compound  symmetry  theory  formation energy per atom [eV/atom]
potassium tin oxide K2Sn3O7  P-1  r2SCAN+rVV10  -1.91
Al4AsP3  P2/m  r²SCAN  -0.67
Hf3H2S2  I-4m2  r²SCAN  -1.01
Sr6Nb2O11  P1  r2SCAN+rVV10  -3.20
yttrium zirconium niobium oxide YZrNbO6  Pban  r²SCAN  -3.53
Sr2SnSiN4  I-4  r²SCAN  -0.89
lutetium tantalum rhenium oxide Lu4Ta11ReO36  P1  r2SCANh  -3.19
Mg3CrN4  P-43m  r2SCAN+rVV10  -0.84
NbCu3Po4  P-43m  r2SCAN+rVV10  -0.08
Na3Cu3As2S6  I-43m  HSE  -0.55
Mn2Fe6GeAs7  Pm  r²SCAN  -0.12
intermetallic Pd2Tl2In  P-3m1  r²SCAN  -0.29